## diamond cubic Si, defect pair of a substitutional gold impurity and a substitutional sulfur impurity (AuSi–SSi), charge 0, spin 1/2, about Cs symmetry, nucleus: Si with 4 Si at 2.36 to 2.37 Å, 5.91 Å from the atom with the most spin, mean of 2 alike
DD-PBE0 on HSE06 geometries results
remark: the isotropic part lacks core polarization
²⁹Si a_iso: -31.8 MHz
²⁹Si dipolar hyperfine coupling T (A∥ = a_iso + 2T): -4.37 MHz

## 4H-SiC (#186), defect pair of boron substituting for carbon and magnesium substituting for silicon (BC–MgSi), 4H polytype, charge 0, spin 1/2, on the hexagonal site of Si and the quasi-cubic site of C, about C1 symmetry, nucleus: Si with 4 C at 1.86 to 1.88 Å, 1.86 Å from the atom with the most spin
DD-PBE0 on HSE06 geometries results
remark: this charge is never the stable one; the isotropic part lacks core polarization
²⁹Si a_iso: 20.7 MHz
²⁹Si dipolar hyperfine coupling T (A∥ = a_iso + 2T): 0.42 MHz